Computed values

When Ti3ZrN4 (C2/m) is calculated with PBEsol, the cell volume per atom is 10 Å³/atom.